V_O + F near the interface of a-HfO$_2$ on a-SiO$_2$, 0.8 Å into the amorphous SiO2 from interface 1 | r2SCAN (remark: one site in one model; shallow levels aren't counted) | lowest-formation-energy charge state across the whole amorphous HfO$_2$ band gap: 1 e